First-principles data

Pd-Au-Sn compound Pd8AuSn2 (space group Immm), (010) face, 10.8 Å film by r2SCAN -> average DOS within approximately ±0.2 eV of the Fermi level 0.423 states/eV per atom
Ti-Mn-In compound Ti2MnIn (space group P4/mmm), (110) face, 4.3 Å film by HSE06 -> work function 4.45 eV
lithium zinc nitride Li4ZnN2 (space group R-3m), (11-20) face, 3.6 Å film by HSEsol -> ionization potential 3.62 eV
YRuP (space group P-62m), neutral H interstitial, 27-atom cell by r2SCAN -> maximum change in position of a host atom 0.211 Å